Simulation summary

- MoSSe (P-6m2), P substituting for Se, under +2% of biaxial strain in the (0001) plane, 1 in 8: revPBE theoretical electronic gap between occupied and empty levels 0.000 eV
- Sn2GeSTe2 (P3m1, no. 156), Te_Sn^× (3-fold site), 24 atoms per supercell: PBE theoretical electronic gap between occupied and empty levels 0.000 eV
- Zn3Mg3Se5O (R3, no. 146), Vac_Se^× (site 2 of 3), 24 atoms per supercell: PBEsol theoretical electronic gap between occupied and empty levels 1.673 eV
- PdCu2O4 (C2/c), P substituting for O, 1 in 16: r2SCAN+D3(BJ)-ATM theoretical electronic gap between occupied and empty levels 0.000 eV
- ordered GeS1.75Se0.25 (R3m, no. 160), Vac_Ge^× (next to 6 S), 24 atoms per supercell: HSE06 theoretical electronic gap between occupied and empty levels 0.000 eV
- W2MoSi4Ge2 (C2), As substituting for Si (next to 2 Ge, 3 Mo, 3 Si and 2 W), 1 in 12: r2SCAN theoretical electronic gap between occupied and empty levels 0.000 eV
- BiSb3SeTe5 (Cm, no. 8), Sb_i^×, 30 atoms per supercell: PBE+D3(BJ) theoretical electronic gap between occupied and empty levels 0.000 eV
- ordered SnS1.5Se0.5 (P3m1, no. 156), Bi_S (site 2 of 6), 16.7% Bi doping: PBE theoretical electronic gap between occupied and empty levels 0.000 eV
- ordered In0.75Ga0.25Se0.75S0.25 (P3m1, no. 156), ε_biaxial = +3%, strain plane (0001) in the ordered-cell basis: PBE+D3 theoretical electronic gap between occupied and empty levels 0.000 eV
- tellurium-I, O_i^×, 27 atoms per supercell: r2SCAN+rVV10 theoretical electronic gap between occupied and empty levels 0.092 eV
- KAuCl4 (P21/c): HSE06@PBE theoretical electronic gap between occupied and empty levels 2.820 eV
- Cu2ZnSnSSe3 (Cm), As substituting for Se (site 1 of 2), 1 in 12: PBEsol theoretical electronic gap between occupied and empty levels 0.000 eV
- ordered WS1.5Te0.5 (P3m1, no. 156), Vac_W^× (next to 3 S and 3 Te), 24 atoms per supercell: HSE06 (remark: doubtful: the step to a band edge, which was taken from another method's bands, may not hold here) theoretical electronic gap between occupied and empty levels 0.000 eV
- AlGa5Sb6 (P3m1, no. 156), Si_Ga (site 4 of 5), substitution level 1/15: revPBE theoretical electronic gap between occupied and empty levels 0.000 eV
- ordered Hf0.5Zr0.5S1.5Se0.5 (P3m1, no. 156), P_S (site 1 of 3), substitution level 1/12: PBE+D3(BJ) theoretical electronic gap between occupied and empty levels 0.000 eV
- PbHgO3 (R-3c, no. 167), N_O, 8.33% N doping: LDA theoretical electronic gap between occupied and empty levels 0.000 eV
- Co4GeSi3 (R3), neutral N interstitial, 32-atom cell: LDA theoretical electronic gap between occupied and empty levels 0.000 eV
- SnSi2Ge3 (Cm, no. 8), Sn_Ge^× (next to 2 Si and 2 Sn), 30 atoms per supercell: PBEsol theoretical electronic gap between occupied and empty levels 0.150 eV
- orthorhombic indium monosulfide, Cd_In, 25% Cd doping: PBE theoretical electronic gap between occupied and empty levels 0.000 eV
- GaInNAs (I212121, no. 24): mBJ theoretical electronic gap between occupied and empty levels 0.055 eV
- strontium titanate (P4/mmm, no. 123), N_O (site 2 of 2), doped at 1 in 18, biaxially strained by +1.5% in the (001) plane: HSE06 theoretical electronic gap between occupied and empty levels 1.781 eV, cell spin magnetic moment 1 μ_B, largest local spin magnetic moment μ_spin 0.572 μ_B
- ordered InP0.2As0.8 (Cm, no. 8), Vac_In^× (site 4 of 5), 30 atoms per supercell: r2SCAN (remark: doubtful: the moment doesn't fit the electron count, so bands are partly filled on this k-mesh) theoretical electronic gap between occupied and empty levels 0.000 eV
- rhombohedral bismuth ferrite (R3c, no. 161), Si_Bi, substitution level 1/6: r2SCANh theoretical electronic gap between occupied and empty levels 1.244 eV, cell spin magnetic moment 1 μ_B, largest local spin magnetic moment μ_spin 4.097 μ_B
- mercury telluride (F-43m, no. 216), Al_Hg, substitution level 1/16: r2SCAN theoretical electronic gap between occupied and empty levels 0.000 eV
- Hf3Si3N8 (R3, no. 146), C_N (next to 3 Si), substitution level 1/16: HSE06@PBE theoretical electronic gap between occupied and empty levels 2.236 eV, cell spin magnetic moment 1 μ_B, largest local spin magnetic moment μ_spin 0.233 μ_B
- Hg3Cd3S2Se4 (P3m1, no. 156), Sb_Se (site 2 of 4), 8.33% Sb doping: LDA (remark: doubtful: the moment doesn't fit the electron count, so bands are partly filled on this k-mesh) theoretical electronic gap between occupied and empty levels 0.000 eV
- In5AlSb6 (Pmm2): LDA (remark: doubtful: the k-points may have missed a band edge, or a crossing of bands) theoretical electronic gap between occupied and empty levels 0.017 eV
- Al2GaPAs2 (P3m1, no. 156), P_i^×, 24 atoms per supercell: B3LYP theoretical electronic gap between occupied and empty levels 0.000 eV
- indium arsenide (P3m1, no. 156), Vac_In^×, biaxial ε_∥ = +2% on (0001), 36 atoms/cell: PBEsol (remark: doubtful: the moment doesn't fit the electron count, so bands are partly filled on this k-mesh) theoretical electronic gap between occupied and empty levels 0.000 eV
- galena (PbS) (Fm-3m), In substituting for Pb, 12.5% In: HSEsol (remark: doubtful: the step to a band edge, which was taken from another method's bands, may not hold here) theoretical electronic gap between occupied and empty levels 0.000 eV
- ordered Sn0.25Si0.25Ge0.5 (P3m1, no. 156): PBE theoretical electronic gap between occupied and empty levels 0.059 eV
- ordered Ti0.5Zr0.5S2 (P-3m1, no. 164), P_S (site 1 of 4), 3.12% P doping: optB88-vdW theoretical electronic gap between occupied and empty levels 0.000 eV